r2SCAN + spin-orbit coupling predicts that CsKGeSe<sub>3</sub> [C2/m] has a valence spin splitting of 0.00 meV, a valence spin splitting coefficient α of 0.00 eV Å, a conduction spin splitting of 0.00 meV and a conduction spin splitting coefficient α of 0.00 eV Å.

r2SCAN+rVV10 shifted to the HSE06 gap gives Cs2RbAg3P2 [R-3m] a refractive index at 589 nm (across c) of 3.14 and a refractive index at 589 nm (along c) of 2.90.

r2SCAN+rVV10 predicts that BaAlPbH [P3m1] has a nearest neighbours (Al–H) of 1.71 Å, a nearest neighbours (Ba–H) of 2.73 Å and a nearest neighbours (Al–Pb) of 2.76 Å.

r2SCAN meta-GGA predicts that SrNiIrCu [R3m] has an interband ε2 (0.5 eV) of 62, an interband ε2 (0.75 eV) of 28, an interband ε2 (1 eV) of 17, an interband ε2 (1.25 eV) of 17, an interband ε2 (1.5 eV) of 19 and an interband ε2 (2 eV) of 21.